Calculated properties

substitutional tungsten on the indium site with additional hydrogen in the vicinity of the amorphous Al₂O₃/bixbyite In₂O₃(001) interface, 0.9 Å past interface 1 into the bixbyite In₂O₃ by HSE06 (remark: one site in one model; the passivant doesn't stay bonded at the defect; its depth differs with its charge; not checked against measurements) => H binding energy at fixed charge state q = +3 (free-atom reference, positive = bound) 2.82 eV, H binding energy at fixed charge state q = +2 (free-atom reference, positive = bound) 1.36 eV, binding energy relative to an isolated H atom (positive when bound) with the Fermi level at the valence band maximum of bixbyite In₂O₃ 5.24 eV, energy released on binding a free H atom with the Fermi level in the middle of the band gap of bixbyite In₂O₃ 3.94 eV, Eb vs. free H atom (EF = Ec of bixbyite In₂O₃, > 0 if bound) 2.73 eV
an O vacancy with added H near the interface of amorphous SiO2 on amorphous InGaZnO4 (model 2), 1.7 Å into the amorphous SiO2 from interface 1 by r2SCAN (remark: one site in one model; a nearby site is lower; a lower state of another sort isn't counted; includes a wider rearrangement of the stack; the passivant doesn't stay bonded at the defect; not checked against measurements) => H binding energy at fixed charge state q = +1 (free-atom reference, positive = bound) 3.38 eV
missing O atom with H added, near the boundary of amorphous HfO₂ on amorphous InGaZn₄O₇, 5.4 Å into the a-HfO₂ from interface 1 by HISS (remark: one site in one model; the defect moves or rebonds away from this site; a lower structure may be missing; the passivant doesn't stay bonded at the defect; not checked against measurements) => dissociation energy for release of a free H atom, EF = E_VBM of a-InGaZn₄O₇ 6.59 eV, binding energy of H relative to a free H atom (positive if bound), Fermi level at midgap of amorphous InGaZn₄O₇ 4.90 eV, E_bind of H (isolated-atom reference, positive = stable against loss of the atom), EF at the amorphous InGaZn₄O₇ CBM 3.20 eV
Si dangling bond (backed by three N) with added H near the interface of SiO2 on Si3N4 (model 2), 5.4 Å into the a-Si₃N₄ from interface 1 by HSE06 (remark: one site in one model; the defect moves or rebonds away from this site; a lower structure may be missing; not checked against measurements) => binding energy of H relative to a free H atom (positive if bound), Fermi level at midgap of amorphous Si₃N₄ 2.74 eV, E_bind of H (isolated-atom reference, positive = stable against loss of the atom), EF at the amorphous Si₃N₄ CBM 0.52 eV
Ge_Zn-H complex near the a-Al₂O₃/a-InGaZn₄O₇ interface, 2.3 Å into the a-InGaZn₄O₇ from interface 1 by HSE06 (remark: one site in one model; includes a wider rearrangement of the stack; not checked against measurements) => H binding energy at fixed charge state q = +2 (free-atom reference, positive = bound) 1.12 eV, E_bind of H (isolated-atom reference, positive = stable against loss of the atom), EF at the amorphous InGaZn₄O₇ CBM 2.24 eV
an O vacancy with added H near the interface of amorphous HfO2 on amorphous In3GaZn2O8, 2.9 Å into the amorphous In3GaZn2O8 from interface 1 by HISS (remark: one site in one model; not checked against measurements) => H binding energy at fixed charge state q = +1 (free-atom reference, positive = bound) 2.92 eV, E_bind of H (isolated-atom reference, positive = stable against loss of the atom), EF at the amorphous In₃GaZn₂O₈ CBM 2.66 eV
H added to a Ga vacancy near the interface of amorphous Al₂O₃ on amorphous InGaZnO₄, 2.2 Å into the a-InGaZnO₄ from interface 1 by r2SCAN (remark: one site in one model; includes a wider rearrangement of the stack; the passivant doesn't stay bonded at the defect; an unsure charge correction; not checked against measurements) => dissociation energy for release of a free H atom, EF = E_VBM of a-InGaZnO₄ 5.01 eV
Si_Ga-H complex near the a-Al₂O₃/a-InGa₃Zn₂O₈ interface, 2.0 Å into the a-InGa₃Zn₂O₈ from interface 1 by HISS (remark: one site in one model; includes a wider rearrangement of the stack; not checked against measurements) => E_bind of H (isolated-atom reference, positive = stable against loss of the atom), EF at the amorphous InGa₃Zn₂O₈ CBM 2.54 eV
Si vacancy with added H near the interface of SiO2 on the polar faces of 4H-SiC, d = 3.2 Å into 4H-SiC, interface 1: SiO₂/Si-face 4H-SiC(0001) by HISS (remark: one site in one model; the defect moves or rebonds away from this site; a broken-symmetry spin state; not checked against measurements) => H binding energy at fixed charge state q = 0 (free-atom reference, positive = bound) 4.82 eV
a regular Si-Si bond with added H near the interface of SiO2 on Si(001) (model 2), 1.9 Å into the Si from interface 1 by HISS (remark: one site in one model; the passivant doesn't stay bonded at the defect; the defect moves or rebonds away from this site; includes a wider rearrangement of the stack; not checked against measurements) => H binding energy at fixed charge state q = 0 (free-atom reference, positive = bound) 1.58 eV
Al_Ga-H complex near the a-HfO₂/a-InGa₃Zn₂O₈ interface, 1.1 Å into the a-InGa₃Zn₂O₈ from interface 1 by r2SCAN (remark: one site in one model; not checked against measurements) => dissociation energy for release of a free H atom, EF = E_VBM of a-InGa₃Zn₂O₈ 4.96 eV, binding energy of H relative to a free H atom (positive if bound), Fermi level at midgap of amorphous InGa₃Zn₂O₈ 4.10 eV, E_bind of H (isolated-atom reference, positive = stable against loss of the atom), EF at the amorphous InGa₃Zn₂O₈ CBM 3.25 eV
an O vacancy with added H near the interface of amorphous Al2O3 on amorphous In3GaZn2O8, 6.7 Å into the amorphous In3GaZn2O8 from interface 2 by r2SCAN (remark: one site in one model; the defect moves or rebonds away from this site; a lower structure may be missing; the passivant doesn't stay bonded at the defect; includes a wider rearrangement of the stack; not checked against measurements) => dissociation energy for release of a free H atom, EF = E_VBM of a-In₃GaZn₂O₈ 3.97 eV, binding energy of H relative to a free H atom (positive if bound), Fermi level at midgap of amorphous In₃GaZn₂O₈ 3.38 eV, E_bind of H (isolated-atom reference, positive = stable against loss of the atom), EF at the amorphous In₃GaZn₂O₈ CBM 2.79 eV